DFT results

Task: estimate the r2SCAN+rVV10 result for a surface O atom (bonded to Si, and to Mn of the adsorbate; 0.3 Å below the adsorbate-free surface's top heavy atom) beside the adsorbed product of the step O-Mn(EtCp)* + H2S → O-Mn(SH)* + EtCpH (earlier: Mn(EtCp)2 binds at O-H and loses EtCp as EtCpH) on hydroxylated α-cristobalite SiO2(101) (single silanols, 4.9 OH/nm²) (coverage 0.61 per nm²) (remark: the product may have lower forms).
Answer: length of the O–Si bond 1.58 Å and bond length between surface O and adsorbate Mn 1.89 Å